r2SCAN+rVV10 run on pristine monoclinic HfO2(-111), etch step Cl2(g) → Cl (on 1 Hf and 1 O) + Cl (on 1 Hf), with the surface's Hf-O parted (Cl2 breaking its Cl-Cl bond), 1.31 nm² cell (remark: the saddle covers only a later part of the step) finished: Cl-Cl distance at the transition state (a bond that the reaction breaks) = 2.74 Å, lower bound on the transition state's imaginary frequency = 85 cm-1
r2SCAN+rVV10 run on hydrogen-terminated germanium (111) with one Ge-H bond per top-layer atom, etch step Cl2(g) → Cl (on a further Ge) + Cl (on a further Ge), with the surface's Ge-Ge and Ge-Ge parted, and Ge-H formed (the first reaction of Cl2 near the Ge-Ge back bond of (*Ge)GeCl3; once the site has reacted with 2 HCl), 1.25 nm² cell finished: Cl-Cl distance at the transition state (a bond that the reaction breaks) = 2.62 Å